Computed values

## LaFe2PN [Cmcm], (100) surface, 7.5 Å film
SevenNet-l3i5 (machine-learned potential) results
E<sub>surf</sub>: 1.18 J/m²

## TaTe5 [Cmcm], sheet, 2 layers
rVV10 results
mean density of states in a window of roughly ±0.2 eV centred on E<sub>F</sub>: 0.496 states/eV per atom

## tetragonal titanium disulphide [I4<sub>1</sub>/amd, no. 141], Al dopant on a Ti site, 1 out of 8
vdW-DF-cx results
remark: doubtful: it includes the strain energy of another functional's geometry
substitution energy E<sub>sub</sub>: 2.02 eV

## V5Cr4Zn [P4/mmm], (110) surface, 4.1 Å film
r²SCAN results
mean density of states in a window of roughly ±0.2 eV centred on E<sub>F</sub>: 1.213 states/eV per atom

## orthorhombic Sr<sub>2</sub>CaIr [Pnma, no. 62], (010) surface plane, 14.5 Å thick
r²SCAN results
mean nearest-neighbor separation: 2.962 Å
distance between the top and bottom atomic planes of the slab: 13.19 Å
closest atom–atom distance: 2.806 Å

## trigonal La<sub>3</sub>Bi<sub>2</sub>Te [P-3m1, no. 164]
r²SCAN+rVV10 results
atomic volume: 35.5 Å3/atom

## monoclinic Mg<sub>2</sub>Pd<sub>2</sub>In<sub>3</sub> [C2/m, no. 12], (100) surface plane, 4.6 Å thick
MS1 results
remark: doubtful
mean density of states in a window of roughly ±0.2 eV centred on E<sub>F</sub>: 0.536 states/eV per atom

## orthorhombic LaPdZn<sub>2</sub>Si [Imm2, no. 44], (010) surface plane, 8.6 Å thick
r²SCAN+SOC results
remark: doubtful
mean density of states in a window of roughly ±0.2 eV centred on E<sub>F</sub>: 0.491 states/eV per atom